Within r2SCAN, Mg2TaN3 in Cmc21 is found to have a density of 5.70 g/cm³, an energy above competing phases of 53 meV/atom and a cohesive energy of 5.56 eV/atom.